First-principles data

Q: What does the study of a defect (r2SCAN+rVV10, against HSE06's band edges) give for P substituting for S (P$_\text{S}$) in As$_{2}$S$_{15}$ (C2/c)?
A: The defect formation energy E$_{f}$ (E$_{F}$ at midgap, most favorable chemical potentials) is 1.65 eV.

Task: estimate the r2SCAN+U result for PbCu$_{6}$MnW$_{8}$O$_{32}$ (C2).
Answer: formation enthalpy -1.81 eV per atom

Q: What does r2SCAN+U give for Ba$_{2}$HfO$_{4}$ (I4/mmm)?
A: The net spin moment is 0.00 μ_B/atom.

Task: estimate the HSE06 with spin-orbit coupling where it matters, averaged at 300 K, over all directions result for TlGeCl$_{3}$ (Pna2$_{1}$) (carriers: holes).
Answer: avg. m$_{h}$* at the HSE06 level 0.60 m_e

Task: estimate the r2SCAN meta-GGA result for Ag2GeO3 (Cmc21).
Answer: volume per atom 14.6 A^3/atom

Task: estimate the G0W0 from r2SCAN (with r2SCAN's spin-orbit coupling added) result for AsS$_{3}$ (R32).
Answer: calculated lowest direct energy gap at the G0W0 level including spin–orbit interaction 3.73 eV and calculated minimum direct gap minus fundamental gap from G0W0 with spin-orbit coupling 0.00 eV

Q: What does HSE06 hybrid DFT give for ScGa$_{3}$O$_{6}$ (R3)?
A: The calculated direct gap E$_{g}$^dir is 5.32 eV and the calculated electronic band gap E$_{g}$ with SOC included is 5.17 eV.

Task: estimate the r2SCAN meta-GGA result for Ti$_{2}$Mo$_{2}$Ru (R$\bar{3}$m).
Answer: calculated band gap 0.00 eV

Task: estimate the r2SCAN+rVV10 result for the (001) surface of Li5Bi4S9 (I4/mmm).
Answer: surface energy γ 0.35 J m-2

Task: estimate the r2SCAN meta-GGA result for the Ti$_{4}$Al$_{2}$C$_{3}$(0001) surface (P$\bar{3}$m1).
Answer: work function φ 4.29 eV

Task: estimate the r2SCAN+rVV10 result for Ag (Cm).
Answer: formation enthalpy 0.04 eV per atom

Task: estimate the r2SCAN+rVV10 result for trigonal RbNaCa₂I₆ (P3̄1m, no. 162).
Answer: G-modulus 6 GPa and tensile modulus 15 GPa